Calculated properties

2H-MoTe2 (P63/mmc), interstitial Ag
functional: HSE06 hybrid DFT
remark: a lower state may be missing; a less sure level; may be too deep; less sure for a partly filled d or f shell; this method missed its lab check
charge-state transition level (+1/0) referenced to the VBM: 1.06 eV
charge-state transition level (+1/0) under the CBM: 0.15 eV